Calculated properties

Compound  Symmetry  Functional  Theoretical band gap [eV]
Cr2 Pt8 Ta1  Immm  r²SCAN  0.0
RbLuNiO3  Cmcm  HSE06  3.5
N2 Na1 V1  I4̄2d  HSE06  2.4
Cr1 K2 Se6 U2  C2/m  HSE06  0.4